Calculated properties

With r2SCAN+rVV10, we obtain for SF6 on β-Si3N4(0001) with surface coverages of 6.0 OH/nm² and 6.0 NH/nm² (molecular adsorption, coverage 0.67 nm⁻²) (remark: the surface is metastable, as it has a lower form) a minimum nonbonded F(ads)···H(surf) distance of 2.45 angstrom and a largest S-F bond length change upon adsorption of 0.019 angstrom.
With r2SCAN+rVV10, we obtain for CF4 adsorbed on 4H-SiC(0001) with monolayer H termination of the top Si atoms (molecular adsorption, coverage 1.02 nm⁻²) a minimum nonbonded F(ads)···H(surf) distance of 2.88 angstrom and a largest C-F bond length change upon adsorption of -0.001 angstrom.
With r2SCAN+rVV10, we obtain for F2(ads) on a-SiO2, Si-CH3 site density 4.1 /nm² (molecular adsorption, coverage 0.69 nm⁻²) (remark: one small patch, and a learned potential made the glass; at best metastable, as a reacted form is lower in r2SCAN+rVV10) a minimum nonbonded F(ads)···H(surf) distance of 2.48 angstrom and a largest adsorption-induced change in F-F bond length of 0.007 angstrom.